Simulation summary

| Crystal | Case | Method | Remark | Result |
|---|---|---|---|---|
| SiCl₃OH* dissociation to SiCl₃* and OH* on the silicon-terminated hexagonal MoSi₂(101̄1) surface | - | rev-vdW-DF2 | not checked against measurements | ΔE of reaction with adsorbates at infinite separation -0.38 eV |
| a-HfO₂ | reaction Hf-O + HF → Hf-F + H-O of one molecule with one Hf-O bond, at one 2.08 Å bond picked for a low transition state, with the attacked Hf bonded to 6 O, and the leaving O to 3 Hf at angles of 106° and 147° to the bond | r²SCAN+rVV10 | this method missed its lab check on reaction energies; a learned potential made the glass; other bonds change too; the search is unsure in glasses with a metal; the molecule falls apart with no barrier; the attacked bond doesn't fully break | overall reaction energy from the free gas molecule and guest-free glass to the product (negative if downhill) -1.15 eV |
| conversion of the ring species cyclo[C(CHCH)CHCHCHCHCH]* to cyclo[C(CCH)CHCHCHCHCH]* with release of H* onto Mo(110) | - | r²SCAN+rVV10//rev-vdW-DF2 | not checked against measurements | ΔE of reaction with adsorbates at infinite separation -0.74 eV |
| clean Ru(0001) | reaction HfCl4 → HfCl3* + Cl* at a full inhibitor layer of butanethiol (bound by BuSH → C4H9S* + ½ H2; 5.7 per nm²), less one molecule per cell,, 1.57 nm² cell | optB88-vdW//r²SCAN+rVV10 | not checked against measurements | reaction energy before product desorption, relative to the separated reactants -0.82 eV |
| reaction Al(C2H5)(Cp)* → Al(C2H5)* + (Cp)* on Al-terminated Al3Ti(110) | - | r²SCAN+rVV10//rev-vdW-DF2 | this method puts whole depositions too far uphill | ΔE of reaction with adsorbates at infinite separation -0.04 eV |
| surface reaction CCF₃_ads → CCF₂_ads + F_ads on single-crystal Ir(111) | - | rev-vdW-DF2 | not checked against measurements | ΔE of reaction with adsorbates at infinite separation 0.48 eV |
| amorphous SiO2 with 4.1 OH per nm², carrying the product of O-H* + Ru(EtCp)(dmpd) → O-Ru(EtCp)* + Hdmpd | reaction Ru(EtCp)* + H2 → RuH* + EtCpH, 1.45 nm² cell | ωB97M-V//r²SCAN+rVV10 | not checked against measurements; one patch of a glass that a learned potential made; the precursor's own reaction is doubtful; the reference surface isn't in its lowest form; the reference surface relaxed to a lower form; the slab has a lower form | reaction energy before product desorption, relative to the separated reactants 0.16 eV |
| scission of surface-bound SiH₃SiH₂SiH₂ into surface-bound SiH₂SiH₂ and SiH₃ on the Ni/Si termination of NiSi(111) | - | r²SCAN+rVV10//rev-vdW-DF2 | not checked against measurements | ΔE of reaction with adsorbates at infinite separation -1.35 eV |
| CH₃CCH* → CH₂CCH* + H* on Al/Sc-terminated Al₃Sc(111) | - | optB88-vdW//rev-vdW-DF2 | not checked against measurements | ΔE of reaction with adsorbates at infinite separation 0.28 eV |
| clean NiAl(110) surface | reaction MoCl5 → MoCl4* + Cl*, 0.92 nm² cell | rev-vdW-DF2//r²SCAN+rVV10 | not checked against measurements | adsorbed-product state energy with respect to the isolated reactants (with annealing of the surface) -3.27 eV |
| the reaction CH3CHCHC* → CH2CHCHC* + H* on Si-terminated C54-TiSi2(111) | - | optB88-vdW//rev-vdW-DF2 | not checked against measurements; the surface itself rearranges | ΔE of reaction with adsorbates at infinite separation 0.12 eV |
| the reaction CH3CH2CH2* → CH3CH2CH* + H* on Co/Si-terminated CoSi(100) | - | rev-vdW-DF2 | not checked against measurements | ΔE of reaction with adsorbates at infinite separation 0.39 eV |
| tetragonal SrTiO₃(001) exposing a bare SrO surface plane | etch step SF4(g) → F (on 2 Sr) + F (on 3 Sr and 1 Ti) + SF2 (on 2 O and 2 Sr) (SF4 breaking its S-F bond), 1.21 nm² cell | RPBE//r²SCAN+rVV10 | not checked against measurements | energy of the product relative to the separated reactants -4.06 eV |
| amorphous Si₃N₄ surface with 4.3 F atoms and 4.3 NH groups per nm² | reaction RuO4 → RuO3* + O* (with further changes of bonds, opening one of the surface's Si-N bonds), 1.16 nm² cell | r²SCAN+rVV10 | not checked against measurements; its edge-sharing tetrahedra may be unusually reactive; one patch of a glass that a learned potential made; the slab has a lower form | reaction energy before product desorption, relative to the separated reactants -1.51 eV |
| the reaction star-C4* → CCC* + C* on Si-terminated TaSi2(10-12) | star-C4: three bare carbon atoms around a fourth | rev-vdW-DF2 | not checked against measurements; the surface itself rearranges | ΔE of reaction with adsorbates at infinite separation 0.28 eV |
| elementary step acac* + CH₃OH* -> Hacac* + CH₃O* on the Rh(111) surface | Hacac: acetylacetone (enol), acac: acetylacetonate | rev-vdW-DF2 | not checked against measurements | ΔE of reaction with adsorbates at infinite separation -0.09 eV |